Simulation summary

zinc blende SiGe (F-43m), Si vacancy, an ordered alloy, charge -2, spin 1, about C3v symmetry, nucleus: Si with 4 Ge at 2.40 Å, 6.2 Å from the atom with the most spin, mean of 3 alike; r2SCAN on HSE06 geometries (remark: the ground state is unsure); net spin on the atom (in its Voronoi cell): 0.011 electrons
In-Ga-Zn oxide (amorphous, 3:1:2 metal atomic ratio), O atom (bonded to 2 In and 2 Zn; to 3 In and 1 Zn without the defect; 2.64 Å from the defect) at an O vacancy holding one H (charge +1; as H on metal; the missing O was bonded to 3 In and 1 Zn; nearest metals Zn at 1.7 Å, In at 2.2 Å, In at 2.5 Å, In at 2.6 Å and In at 3.4 Å); HSE06 on r2SCAN geometries (remark: such values missed their lab check; a learned potential made the glass; includes a lasting rearrangement of the glass); quadrupole coupling C_Q of ¹⁷O: 3.30 MHz
cubic In2O3, Zn-vacancy pair (Zn_In–V_In), in the energetically most favorable arrangement on its migration route; PBEsol (remark: the pair may not be bound; a rival form or path lies close; not checked against measurements); relaxation volume (charge -4, Fermi level at the valence band top): 6.6 Å³; relaxation volume (charge -4, Fermi level at the conduction band bottom): -14.6 Å³
3C-SiC, Ir substitutional on Si; DD-RSH-CAM; highest stable charge: 1 e
gas-phase dissociation nPrSH⁺ → CH3CH2CHSH + H⁺, parent molecule: 1-propanethiol; ωB97M-V//ωB97X-D3(BJ) (remark: not checked against measurements); dissociation energy at 0 K: 8.34 eV
monoclinic HfO2, Ni substitutional on Hf, spin-polarized, total moment 2 μB at charge state -2 and 1 μB at charge state -3; DD-r2SCAN (remark: such values missed their lab check); vertical photoionization energy (electron release from charge -3): 2.00 eV
interstitial lithium impurity in amorphous hydrogenated carbon (a-C:H, 36% H), charge state +1, averaged over cells; DD-PBE0 on r2SCAN geometries (remark: not checked against measurements; the glass is a bond-switching model); barrier to migrate 10 Å from its lowest site: 1.13 eV
pair of neutral N and Rb atoms in vacuum, lowest electronic state found, positive when Rb carries the partial positive charge; scalar-relativistic r2SCAN; dipole moment (1.6 Å apart): 5.57 D; dipole moment (1.8 Å apart): 5.07 D; dipole moment (2 Å apart): 6.35 D; dipole moment (2.2 Å apart): 7.51 D
Mo (110), bare, MoCl5 adsorbed on a full inhibitor layer of butanal (bound by butanal → C4H7O* + ½ H2; 5.9 per nm²), less one molecule per cell,, lateral cell area 1.54 nm², under 10 Pa of gas; transition-state theory on rev-vdW-DF2//r2SCAN+rVV10 (remark: not checked against measurements; each molecule is taken to wait as the bound ion; the adsorbed precursor is ionized, so this holds only at about one per cell; with estimated vibrations); log10 of the equilibrium fractional coverage by the intact molecule, ignoring reactions (400 °C): -3.4
NbO(OH)2 → NbO(OH) + OH (gas phase); B2GP-PLYP-D3(BJ)//ωB97X-D3(BJ) (remark: not checked against measurements); bond dissociation energy at 0 K: 5.38 eV
perovskite CaTiO3 with 2 interstitial H and 1 Ca vacancy in 8 formula units, lowest arrangement found, stress-free, space group P1, pseudocubic axes a ≤ b ≤ c; PBEsol (remark: not checked against measurements; includes local shifts around the defects); mean polar displacement of Ti along a: 0.039 Å; mean polar displacement of Ti along b: 0.031 Å; mean polar displacement of Ti along c: 0.101 Å
one Sr atom on a freestanding ML h-BN membrane with a double-vacancy (DV) defect, adsorption configuration, supercell of 70 atoms excluding the adatom; r2SCAN+rVV10; highest filled level relative to the vacuum (on the atom's side): -4.14 eV; lowest empty level relative to the vacuum (on the atom's side): -1.59 eV
diamond cubic Si (Fd-3m), interstitial H next to interstitial O, charge +1, Cs symmetry, atom: the defect's O, with 2 Si as neighbours; r2SCAN; on-site force constant (stiffest axis, with all other atoms held): 52.3 eV/Å²; on-site force constant (middle axis, with all other atoms held): 7.98 eV/Å²; on-site force constant (softest axis, with all other atoms held): 2.16 eV/Å²
perovskite-phase SrTiO3 with La occupying 1 of the Sr sites and Al occupying 1 of the Ti sites in 4 formula units, (001) thin film with +3% in-plane biaxial strain, most stable arrangement tested, P1 phase, a ≤ b in pseudocubic notation; PBEsol on r2SCAN+rVV10 geometries (remark: not checked against measurements; for one orientation of the dopants); mean Born effective charge of Sr along a: 2.60 e; mean Born effective charge of Sr along b: 2.61 e; mean Born effective charge of Sr along c: 2.56 e; mean Born effective charge of La along a: 4.28 e; mean Born effective charge of La along b: 4.29 e; mean Born effective charge of La along c: 4.08 e
Sb on Sn's site in free-standing monolayer SnSe (puckered); r2SCAN+rVV10 with spin–orbit coupling (remark: the same atoms are lower as another defect; an unsure charge correction; such values missed their lab check); transition level above valence band (-1/-2): 1.77 eV; transition level below conduction band (-1/-2): -0.47 eV; transition level relative to the vacuum level (-1/-2): -2.88 eV
InGaZnO4 (amorphous, low density, 5.53 g/cm³), O atom (bonded to 1 Ga and 2 Zn; 2.78 Å from the defect) at interstitial H (charge -1; as H on metal; nearest metals In at 1.7 Å, Ga at 2.9 Å, In at 2.9 Å, Ga at 3.4 Å and Ga at 3.5 Å); r2SCAN (remark: not checked against measurements; a learned potential made the glass; usually not the lowest form at this charge; includes a lasting rearrangement of the glass; without the cell's charged background, about 0.2 eV higher per unit of positive charge; with the core hole its sign may differ); initial-state O 1s binding-energy shift (relative to its element's mean in the defect-free film): 0.06 eV; initial-state O 1s binding-energy shift (relative to the same atom without the defect): 0.41 eV